ωB97M-V/C-PCM//B3LYP-D4 run on HF2⁻ attack on a VO(OH)2-OVO(OH)2 cluster representing V2O5 with V–O bond rupture in aqueous medium, 3 further explicit waters, etchant at 1 mol/L, a path on which the metal first binds the new group (remark: this method missed its lab check; in ωB97M-V/SMD it lies below a neighboring minimum, so is no barrier from that side; includes the metal's uptake of water; the metal may hold too few waters; forms with a further bridge, which can be much lower, were left out) finished: free energy of the H-transfer transition state TS3 relative to the isolated reactants at 25 °C = -0.5 kJ mol⁻¹